Simulation summary

MACE-MPA-0 (machine-learned potential) gives Ge2ScBi3Se4Te4 (#25) (remark: doubtful: the cell and its end members may not have kept one structure) a GeSc2Se2Te2–GeBi2Se2Te2 mixing energy (Pmm2 endmembers as reference) of 44.11 meV per atom.
MACE-MPA-0 (machine-learned potential) gives GeScBiSe2Te2 (Pmm2) (remark: doubtful: the cell and its end members may not have kept one structure) a GeSc2Se2Te2–GeBi2Se2Te2 mixing energy (Pmm2 endmembers as reference) of -7.199 meV per atom.
PBE predicts that Ge2Sc3BiSe4Te4 (#25) (remark: doubtful: the cell and its end members may not have kept one structure) has a GeSc2Se2Te2–GeBi2Se2Te2 mixing energy (Pmm2 endmembers as reference) of 7.717 meV per atom.